DFT results

1. vanadium monoboride (I41/amd): PBEsol room-temperature resistivity 12.2 uOhm cm [experiment: VB (Cmcm): resistivity 35 μΩ cm (approximate)]
2. SnPtTe3S (P3m1), uniaxial strain ∥ [11-20]: -1%: SCAN+rVV10 density of states within about 0.2 eV of the Fermi energy 0.415 states/eV per atom, energy difference ΔE with respect to the unstrained lattice 0.355 meV per atom, longitudinal stress in uniaxial tension (+) or compression (−) -0.669 GPa